First-principles data

P(010)/MgTa2O6(101) interface / r²SCAN+rVV10 with HSE06 band edges / valence band offset of P with respect to MgTa2O6: 2.76 eV / conduction band offset of P with respect to MgTa2O6: -1.29 eV
4H-SiC with a Be2Ta2O7 overlayer / DFT-r2SCAN (remark: a learned potential made the glass) / volumetric mass density of the gate dielectric: 5.757 g/cc / electronic dielectric constant of the gate insulator: 3.471
polar orthorhombic hafnia-type ZrO2(100) covered by Cr(110) / r²SCAN+rVV10 with HSE06 band edges / Schottky barrier Φn: 1.28 eV
MgS0.125Se0.5625Te0.3125/Zn0.125Cd0.875S0.625Se0.375 on CdS0.5625Se0.4375(110) / HSE06 with spin–orbit coupling / conduction band offset of Zn0.125Cd0.875S0.625Se0.375 with respect to MgS0.125Se0.5625Te0.3125: -1.248 eV / valence band offset of MgS0.125Se0.5625Te0.3125 with respect to Zn0.125Cd0.875S0.625Se0.375: 0.162 eV / calculated band gap Eg of MgS0.125Se0.5625Te0.3125: 2.827 eV / calculated band gap Eg of Zn0.125Cd0.875S0.625Se0.375: 1.742 eV
MgSe2(100) with an YCuS2(100) overlayer / r²SCAN+rVV10 / ideal work of separation: 0.52 J/m2 / shortest interfacial contact distance: 2.62 Å / potential step due to the interface dipole: 0.12 eV
Y2SiO5(001) covered by Au(111) / r²SCAN+rVV10 (remark: this method failed a lab check: a work of adhesion's change between two substrates) / ideal work of separation: 0.76 J/m2 / Wad (capped at 2γ_metal): 0.76 J/m2 / θc: 112 degrees
In0.75Al0.25As0.9375P0.0625/InxGa1−xAs (x = 0.6875), pseudomorphic on GaAs0.1875Sb0.8125(001) / HSE06 with spin–orbit coupling / conduction band offset of In0.6875Ga0.3125As with respect to In0.75Al0.25As0.9375P0.0625: -0.327 eV / valence band offset of In0.75Al0.25As0.9375P0.0625 with respect to In0.6875Ga0.3125As: -0.165 eV / calculated band gap Eg of In0.75Al0.25As0.9375P0.0625: 0.823 eV / calculated band gap Eg of In0.6875Ga0.3125As: 0.331 eV
Im-3m Cr(100) on R-3m CuAlO2(01-12) / r²SCAN+rVV10 with HSE06 band edges (remark: this method failed a lab check: a barrier's change between two metals on one substrate) / Schottky barrier Φn: 0.99 eV / Schottky barrier Φp: 2.50 eV
OsO2 on top of c-BN(001) / DFT-r2SCAN / interface energy: -1.25 J/m2
Gd on 4H-SiC(000-1) / r²SCAN with HSE06 band edges (remark: this method failed its lab check; 4f levels left out) / Schottky barrier Φn: 2.20 eV / Schottky barrier Φp: 0.94 eV
CoSi2(111) with a cubic C(111) overlayer / r²SCAN+rVV10 (remark: an idealized interface; this method failed its lab check) / inverse areal capacitance of the interface with ions held fixed: -3.2 m²/F / frozen-ion interfacial contribution to the equivalent oxide thickness: -1.1 Å
CdS1−xTex (x = 0.0625)/Hg0.375Mg0.625S0.5625Se0.4375, pseudomorphic on InP(001) / HSE06 with spin–orbit coupling / conduction band offset of Hg0.375Mg0.625S0.5625Se0.4375 with respect to CdS0.9375Te0.0625: 0.125 eV / valence band offset of CdS0.9375Te0.0625 with respect to Hg0.375Mg0.625S0.5625Se0.4375: 0.093 eV / calculated band gap Eg of CdS0.9375Te0.0625: 1.790 eV / calculated band gap Eg of Hg0.375Mg0.625S0.5625Se0.4375: 2.008 eV